At the optB88-vdW//rev-vdW-DF2 level, the reaction SiN* → N* + Si* on Si-terminated PtSi(011) (axes b < a < c) (remark: not checked against measurements; the surface itself rearranges) shows a reaction energy at infinite separation of the adsorbed species of 1.06 eV.